[rev-vdW-DF2] ZrTiO4 (space group P4/nbm) (remark: doubtful): hole effective mass (harmonic mean over directions) = 2.886 m_e